DFT results

Calculations on CrMnRh4Al2 (No. 123) with WC yield a volume of 13.4 Å³ per atom.